DFT results

| compound | space group | system | method | calculated band gap [eV] | lab value |
|---|---|---|---|---|---|
| IrSbAs | P21/c | (001) surface, 14.7 Å film | LDA | 0.00 | bulk IrSbAs (phase not stated): band gap = 0.4 eV (ceramic, approximate thermal gap, sintered sample, data up to 800 K, resistivity versus temperature) |
| Fe7Co2 intermetallic | P-3m1, No. 164 | (0001) face, film 21.8 angstroms in thickness | vdW-DF2 | 0.00 | - |
| Au2Ag7Ga2 intermetallic | C2/m, No. 12 | - | HSEsol | 0.00 | - |
| NiPt intermetallic | I41/amd, No. 141 | (001) face, film 7.6 angstroms in thickness | LDA | 0.00 | bulk Pt0.5Ni0.5 (alloy, disordered fcc, Fm-3m): band gap = 0 eV (a metal, no gap) |